DFT results

GGA-PBE gives a neutral Al_P center in ordered AlAs0.25P0.75 (P-43m) (32-atom cell) a maximum spin magnetic moment on a single atom of 0.164 Bohr magnetons.

B3LYP gives a neutral V_Sb center in indium antimonide (InSb) (P3m1) (36-atom cell) a maximum spin magnetic moment on a single atom of 0.041 Bohr magnetons.

GGA-PBE predicts that the (11-20) face of cadmium manganese selenide (CdMnSe2) (R3m) (8.6 Å film) has a maximum spin magnetic moment on a single atom of 4.323 Bohr magnetons.

WC gives a freestanding sheet of CrIBr2 a maximum spin magnetic moment on a single atom of 2.753 Bohr magnetons.

GGA-PBEsol gives manganese iron fluoride (MnFe3F8) (Cmmm) (remark: not the ground state) a maximum spin magnetic moment on a single atom of 4.463 Bohr magnetons.

optB86b-vdW+U predicts that chromium gallium oxide (CrGaO3) (R3c) has a maximum spin magnetic moment on a single atom of 2.942 Bohr magnetons.

WC gives the (001) face of manganese sulfide (MnS2) (Pa-3) (5.4 Å film) a maximum spin magnetic moment on a single atom of 3.027 Bohr magnetons.

vdW-DF gives MnBi2Se2Te2 (R3m) a maximum spin magnetic moment on a single atom of 4.489 Bohr magnetons.